compound & symmetry & functional & remark & formation energy [eV per atom] \\
\hline
AlMo$_6$Ti$_2$ & C2/m & DFT-LDA & doubtful: it includes the strain energy of another functional's geometry & -0.12 \\
Ga$_2$InZn$_3$Rh$_8$Ti$_2$ & I4/mmm & PET-MAD-S 1.6 (machine-learned potential) & - & -0.74 \\
Au$_5$Hf & Cmmm & SevenNet-l3i5 (machine-learned potential) & - & -0.31 \\
GaRh$_2$V & I4/mmm & DFT-LDA & doubtful: it includes the strain energy of another functional's geometry & -0.55 \\
CoCu8 & I4/mmm & r²SCAN & - & 0.05 \\
Ni2AgSn4 & R-3m & BEEF-vdW & doubtful: it includes the strain energy of another functional's geometry & -0.09 \\
FrCdP & P4/nmm & HSE & - & -0.35 \\
Bi$_3$Ga$_3$Zr$_{10}$ & P-62m & GGA-PBEsol & - & -0.51 \\
Mo$_4$W$_3$HfN$_8$ & Pm & PET-OMAD-S (machine-learned potential) & - & -0.66 \\
Sn$_3$IrLa$_3$Ge$_2$ & P-62m & GGA-PBEsol & - & -0.76 \\
AgZn$_3$Cu$_2$Y$_6$ & I4mm & GGA-PBEsol & - & -0.31 \\
InAl2N3 & Imm2 & GGA-PBEsol & - & -0.94 \\
MgZnGaPN4 & Pc & DFT-LDA & doubtful: it includes the strain energy of another functional's geometry & -0.89 \\
LaIn2BiSe4 & P2/m & rSCAN & doubtful: it includes the strain energy of another functional's geometry & -0.97 \\
Ga$_2$CdSiAs$_4$ & I-42m & GGA-PBEsol & - & -0.20 \\
Pd8Cd7AuBi2 & C2 & GGA-PBEsol & - & -0.25 \\
InCs$_2$Cl$_5$ & I4mm & r²SCAN & - & -1.87 \\
WVNbTaTe$_8$ & Cm & rVV10 & - & -0.20 \\
TiSi2-type TiGe$_2$ & - & SevenNet-0 (machine-learned potential) & - & -0.47 \\
SnCdAg$_2$S$_3$Se & Cm & DFT-LDA & - & -0.37 \\
CaSrSb & I4/mmm & GGA-PBEsol & - & -0.96 \\
SnVNbTi & F-43m & GGA-PBEsol & - & -0.20 \\
Nb$_2$Ta$_2$HfC$_5$ & C2/m & GGA-PBEsol & - & -0.74 \\
Nb2CN & Cmc21 & GGA-PBEsol & - & -0.80 \\